Calculated properties

| compound | space group | case | functional | remark | result |
|---|---|---|---|---|---|
| ordered InP0.8As0.2 | #160 | (11-20) surface, 8.5 Å thick | DFT (PBE) | - | mean nearest-neighbour (NN) spacing 2.565 angstrom; distance between the top and bottom atomic planes of the slab 7.210 angstrom; min. internuclear distance 2.543 angstrom |
| TaNbC2 | R-3m | (11-20) surface, 7.9 Å film | DFT (PBEsol) | - | density of states within about 0.2 eV of the Fermi energy 0.487 states/eV per atom |
| FeCoB2 | Pmn21 | (100) surface, 6.0 Å film | DFT (PBEsol) | - | net magnetization 0.3 μ_B/atom |
| MoSTe | - | V_S^{×} in a sheet, supercell of 36 atoms at an in-plane biaxial strain of +1% | DFT (PBE) | doubtful | CBM depth below vacuum 3.7 eV |
| Ni2InSb | #31 | (100) surface, 3.8 Å thick | PET-OMat-S (machine-learned potential) | - | surface energy γ 0.8 J/m2 |
| Mg2SnZrO6 | I4/m | - | DFT (PBE) | doubtful | mh* (harmonic average over directions) 1.504 m_0 |
| RuCo | #10 | (001) surface, 6.4 Å thick | DFT (PBE) | - | work function Φ 5.0 eV |
| ordered Mg0.5Cd0.5Te | #156 | (11-20) surface, 9.1 Å thick | HSE06@PBE | - | calculated lowest direct band-gap energy E_dir 2.809 eV |